Computed values

compound	symmetry	system	functional	remark	result
cubic Pt	Fm-3m	Mn substituting for Pt at an intrinsic stacking fault (ISF) on (111)	RPBE on r2SCAN geometries	not checked against measurements	segregation energy at the site closest to the fault plane (negative = bound) 0.003 eV; E_seg at the most stable site near the fault, negative for binding -0.042 eV
Rh	Fm-3m	Cd on Rh's site at the coherent twin boundary on (111)	PBEsol on r2SCAN geometries	not checked against measurements	segregation energy at the site closest to the fault plane (negative = bound) -0.071 eV